| crystal | system | functional | remark | dopant formation energy with bixbyite Y2O3 as source and monoclinic HfO2 as sink [eV per Y] | change in E_vac(dopant side) − E_vac(far side) due to doping [eV] |
|---|---|---|---|---|---|
| T-phase (P42/nmc) HfO2 (101) film with 6 layers of metal ions and vacuum on both sides | indexed with a = 3.6 Å, b = 3.6 Å, c = 5.2 Å, no adsorbates, Y-doped in the second cation layer, 2 Y on Hf sites and 1 O vacancy per 45 Å² cell | LDA on r2SCAN+rVV10 geometries | not checked against measurements; the doped film is only metastable | -0.692 | -1.04 |